Calculated properties

Task: estimate the PBE0 result for a Si–N defect pair (Si_Ge–N_O) in rutile germanium oxide (remark: N_O–Si_Ge(+5) may not be converged; N_O(+5) can rearrange into a lower defect; N_O(+5) may not be converged; the host may rearrange around N_O(+5)).
Answer: binding energy Eb (N_O^5+ + Si_Ge^0 ⇌ (N_O-Si_Ge)^5+, > 0 is attractive) 1.84 eV